First-principles data

When reacted AlCl3 (split into AlCl2 (on Hf and O) and Cl (on Hf)) on hydroxylated monoclinic HfO$_2$(001) surface (7.6 bridging OH/nm²) (adsorbed at an areal density of 0.95/nm²) is calculated with r²SCAN on r²SCAN+rVV10 geometries (remark: other products may be lower), the shift of the vacuum level by the adsorbate (relative to the adsorbate-free surface) is 1.06 eV.